Calculated properties

HSE06 gives a silicon–germanium divacancy (V_Si–V_Ge) in zinc blende SiGe (an ordered alloy, charge +1, spin 1/2, about Cs symmetry, nucleus: Si with 4 Ge at 2.39 to 2.43 Å, 3.92 Å from the atom with the most spin, mean of 2 alike) a net spin on the atom (in its Voronoi cell) of 0.007 electrons, a net s spin on the atom (in its PAW sphere) of 0.001 electrons and a net p spin on the atom (in its PAW sphere) of 0.002 electrons.